First-principles data

LaAuSi (I-4m2) was studied in DFT-PBEsol, where its lowest zone-center optical phonon frequency (negative if imaginary) equals 61.87 cm^-1, its 300 K lattice-scattering resistivity in the basal plane equals 69.16 uOhm cm, its c-axis ρe-ph at 300 K equals 136.8 uOhm cm, its electron-phonon interaction constant lambda equals 0.587 and its electron MFP at 300 K equals 2.828 nm.

Mo4V2C3 (P31m) was studied in SevenNet-l3i5 (machine-learned potential), where its lowest zone-center optical phonon frequency (negative if imaginary) equals 134.5 cm^-1.

NbPt3 (P4/mmm) was studied in DFT-PBEsol, where its lowest zone-center optical phonon frequency (negative if imaginary) equals 84.91 cm^-1, its 300 K lattice-scattering resistivity in the basal plane equals 8.351 uOhm cm, its c-axis ρe-ph at 300 K equals 23.49 uOhm cm, its electron-phonon interaction constant lambda equals 0.467 and its electron MFP at 300 K equals 6.845 nm.

Within DFT-PBEsol, YRe2Ga2C (P4/mmm) (at the lattice parameters of YMn2Ga2C) is found to have a lowest zone-center optical phonon frequency (negative if imaginary) of -191.8 cm^-1.

hafnium trisulfide (P21/m) (applied [100]–[010] shear of +5.4%) was studied in MACE-MPA-0+D3(BJ) (machine-learned potential), where its lowest zone-center optical phonon frequency (negative if imaginary) equals 64.36 cm^-1.

CaTi2Au3 (P4/mmm) was studied in SevenNet-0 (machine-learned potential), where its lowest zone-center optical phonon frequency (negative if imaginary) equals 34.76 cm^-1.

Within vdW-DF2, ZnHg3S2Te2 (R3m) (at the lattice parameters of CdHg3S2Te2) is found to have a lowest zone-center optical phonon frequency (negative if imaginary) of 17.27 cm^-1.

ZrNiCuSi2 (I-4m2) was studied in DFT-HSE06, where its lowest zone-center optical phonon frequency (negative if imaginary) equals 164.9 cm^-1.